DFT results

Within HSE06, Cd4OTe3 in P3m1, #156 is found to have a theoretical band gap of 0.44 eV.
Hf5ZrC2P2 in Amm2, #38 (+3% isotropic strain within the (100) plane) was studied in AM05, where its theoretical band gap equals 0.00 eV.
Within TASK, indium nitride (InN) in R3m, #160 is found to have a theoretical band gap of 0.40 eV. Experiment gives InN (phase not stated) a band gap of 0.7 eV (approximate, revised value).
Al3B3N3SbP2 in P31m, #157 (-0.75% isotropic strain within the (0001) plane) was studied in evGW0@PBEsol, where its theoretical band gap equals 1.43 eV.
GaIn2N3 in Imm2, #44 was studied in LDA+SOC (remark: doubtful: the gap is so narrow that the bands may be crossed or inverted), where its theoretical band gap equals 0.05 eV.
Ba2SrV2O8 in R-3m, #166 was studied in GW (G0W0@r²SCAN), where its theoretical band gap equals 6.33 eV.
Within r²SCAN+D4, As4Se5 in P21/m, #11 is found to have a theoretical band gap of 1.62 eV.
Rh6PdCu in C2/m was studied in HISS, where its theoretical band gap equals 0.00 eV.